DFT results

Task: estimate the r²SCAN+rVV10 result for Cs2Cu2TiSe4 [P42/mcm].
Answer: energy separation between the two highest valence bands 0.00 eV

Task: estimate the r²SCAN+rVV10 shifted to the HSE06 gap result for ZnTe (zinc telluride) [#136].
Answer: calculated optical absorption onset relative to Eg 0.05 eV, E_onset (direct absorption, α = 10/μm) 3.31 eV, direct-transition absorption coefficient α(589 nm) 0.00 per μm and η_max of an ideal 0.5 μm thick solar cell (direct transitions only) 13.0 %

Task: estimate the DFT-HSE06 result for Cu₂HfSe₃ [#12].
Answer: calculated Eg^dir 1.48 eV, calculated band-gap energy (incl. SOC) 1.21 eV and calculated Eg^dir (with SOC) 1.46 eV

Q: What does DFT-HSE06 give for Ba₂PCl [#166]?
A: The calculated Eg^dir is 1.83 eV and the calculated band-gap energy (incl. SOC) is 1.81 eV.

Q: What does DFT-r2SCAN give for Hf₄SnS₈ [#166]?
A: The E_f is -1.56 eV per atom.

Task: estimate the DFT-HSE06 result for Fr2PdSe2 [Immm].
Answer: calculated Eg^dir 2.38 eV, calculated band-gap energy (incl. SOC) 1.73 eV and calculated Eg^dir (with SOC) 2.33 eV

Q: What does DFT-r2SCAN give for PtCu5Al2 [Pbam]?
A: The per-atom electron population of the occupied Pt(5d) states is 9.1, the barycentre of the filled part of the Pt 5d band referenced to the Fermi energy is -4.17 eV, the per-atom electron population of the occupied Cu(3d) states is 9.7, the barycentre of the filled part of the Cu 3d band referenced to the Fermi energy is -3.45 eV, the per-atom electron population of the occupied Al(3p) states is 2.6 and the barycentre of the filled part of the Al 3p band referenced to the Fermi energy is -4.42 eV.

Q: What does r²SCAN+rVV10 shifted to the HSE06 gap give for Ba₂MgS₃ [#62]?
A: The refractive index extrapolated to infinite wavelength is 2.14, the electronic contribution to the dielectric constant is 4.56, the index of refraction at 589 nm is 2.22, the optical birefringence (λ → ∞) is 0.008, the optical birefringence at 589 nm is 0.008 and the Abbe number (νd) is 19.